Simulation summary

LiAcPH in P4/nmm | SevenNet-0 (machine-learned potential) | formation enthalpy: -0.91 eV/atom
LaCu2Si3 in P6/mmm | PBEsol | formation enthalpy: -0.38 eV/atom
HfZrMoIr in F-43m | r²SCAN | formation enthalpy: -0.60 eV/atom
Sr2NF in Fd-3m | PET-MAD-S 1.6 (machine-learned potential) | formation enthalpy: -2.10 eV/atom
RuIrNiAl3 in P4mm | LDA | formation enthalpy: -0.80 eV/atom
Cs2Rb2AuI2Br in Cmmm | optB88-vdW (remark: doubtful: it includes the strain energy of another functional's geometry) | formation enthalpy: -1.53 eV/atom
MgScZr2 in P4mm | MACE-MPA-0 (machine-learned potential) | formation enthalpy: -0.01 eV/atom
YSbO4 in P21/c | LDA (remark: doubtful: it includes the strain energy of another functional's geometry) | formation enthalpy: -2.73 eV/atom